CuZrSiP [P4/nmm, no. 129] / r2SCAN+rVV10 / net magnetic moment μ: 0.00 Bohr magnetons per atom
In3PtBa [I4mm, no. 107] / r2SCAN meta-GGA / formation enthalpy: -0.69 eV atom⁻¹